hexagonal BaZnSn (P63/mmc) by PBEsol + SOC → ωp (E ∥ a) 2.0 eV, plasma frequency ωp along c 1.0 eV
cubic DyMg3 (Fm-3m) by r2SCAN → unscreened plasma energy ħω_pl 4.8 eV, ⟨v_F²⟩^(1/2) 0.69 ×10⁶ m/s, D(EF) including both spins 0.45 per eV per atom, EPC constant λ 0.26, transport electron-phonon coupling constant 0.27, λtr-weighted median phonon energy 8.7 meV
orthorhombic RhGa3 (Cmcm) by r2SCAN → unscreened plasma energy ħω_pl 4.4 eV, ⟨v_F²⟩^(1/2) 0.62 ×10⁶ m/s, ω_log 12 meV, ħω̄_2 15 meV, electron-phonon coupling constant λ times mean square phonon energy 130 meV², λ-weighted median phonon energy 12 meV
AlB2-type HfB2 (P6/mmm) by r2SCAN → unscreened plasma energy ħω_pl 4.8 eV, ⟨v_F²⟩^(1/2) 1.02 ×10⁶ m/s, D(EF) including both spins 0.08 per eV per atom, EPC constant λ 0.14, transport electron-phonon coupling constant 0.14, λtr-weighted median phonon energy 26 meV
tetragonal Y2Ru (I4/mcm) by r2SCAN → ωp (E ∥ a) 3.1 eV, plasma frequency ωp along c 3.7 eV
orthorhombic TiAsTe (Immm) by r2SCAN → unscreened plasma energy ħω_pl 1.6 eV, ⟨v_F²⟩^(1/2) 0.43 ×10⁶ m/s, ω_log 18 meV, ħω̄_2 23 meV, electron-phonon coupling constant λ times mean square phonon energy 58 meV², λ-weighted median phonon energy 20 meV
Nb3Te4 (P63/m) by r2SCAN → unscreened plasma energy ħω_pl 1.7 eV, ⟨v_F²⟩^(1/2) 0.22 ×10⁶ m/s, D(EF) including both spins 0.57 per eV per atom, EPC constant λ 0.75, transport electron-phonon coupling constant 1.27, λtr-weighted median phonon energy 8.5 meV
orthorhombic BaPt2Al5 (Immm) by r2SCAN → unscreened plasma energy ħω_pl 4.7 eV, ⟨v_F²⟩^(1/2) 0.78 ×10⁶ m/s, ω_log 11 meV, ħω̄_2 16 meV, electron-phonon coupling constant λ times mean square phonon energy 170 meV², λ-weighted median phonon energy 9.0 meV